Simulation summary

| formula | system | functional | remark | reaction barrier measured from the molecule's most stable state beside the bond [eV] |
|---|---|---|---|---|
| bond-switching model of amorphous SiO₂ at normal density | reaction Si-O + HCl → Si-Cl + H-O of one molecule with one Si-O bond, reaction at the bond whose TS lies lowest of those examined | r2SCAN+rVV10 | barely checked against measurements; the glass is a bond-switching model; probably about 0.2 eV too low, to judge by coupled cluster on molecules; the attacked bond doesn't fully break | 0.60 |